DFT results

bare TiN(100) versus amorphous SiO2 with 4.1 OH per nm², initial uptake of RuO4 after the inhibitor trichloro(propyl)silane (100 Pa; a layer with a one-molecule gap in each cell wherever it stays), precursor at 10 Pa | transition-state theory on rev-vdW-DF2//r2SCAN+rVV10 (no better than guessing on published processes) (remark: this method missed its lab check on sticking probabilities; first steps on ideal surfaces, not a film's selectivity; one patch of a glass that a learned potential made; the limits are for a further step that takes 1 s or no time; the slab has a lower form; this approach missed its lab check on selectivity; uptake on TiN(100) may be too high) | lower bound of log10 of the TiN(100)-to-SiO₂ uptake-rate ratio at 150 °C: 12.2 | lower bound of log10 of the TiN(100)-to-SiO₂ uptake-rate ratio at 250 °C: 10.7 | lower bound of log10 of the TiN(100)-to-SiO₂ uptake-rate ratio at 350 °C: 9.6 | upper limit of log10 of the uptake rate on TiN(100) over that on SiO₂ at 150 °C: 24.7 | upper limit of log10 of the uptake rate on TiN(100) over that on SiO₂ at 250 °C: 23.1 | upper limit of log10 of the uptake rate on TiN(100) over that on SiO₂ at 350 °C: 21.9